Calculated properties

[r2SCAN meta-GGA] interface between crystalline Ir3Ta and HfO2, with 7 interfacial O atoms per nm² (remark: a learned potential made the glass): separated-electrode WF = 5.846 eV, unrelaxed W_sep = 3.198 J m⁻²
[HSE06 with spin–orbit coupling] Al0.0625In0.9375Sb/InSb0.8125As0.1875 heterostructure (substrate: In0.8125Al0.1875Sb(001)) (remark: a layer has next to no gap): conduction band offset Ec(InAs0.1875Sb0.8125) − Ec(In0.9375Al0.0625Sb) = -0.306 eV, valence band offset Ev(In0.9375Al0.0625Sb) − Ev(InAs0.1875Sb0.8125) = 0.059 eV, theoretical band gap of Al0.0625In0.9375Sb = 0.209 eV, theoretical band gap of InSb0.8125As0.1875 = -0.038 eV
[r2SCAN+rVV10] Pt(111) on Pd-ended PdCoO2(0001) (delafossite structure): reversible work per unit area to separate the interface into two free surfaces = 4.41 J m⁻², Wad (capped at 2γ_metal) = 4.20 J m⁻², contact angle = 0 °, equilibrium interfacial distance d0 = 2.32 Å
[r2SCAN+rVV10] AgMg(110) on top of Si2N2O(110) (remark: this method failed its lab check): reversible work per unit area to separate the interface into two free surfaces = 1.94 J m⁻², Wad (capped at 2γ_metal) = 1.94 J m⁻², contact angle = 39 °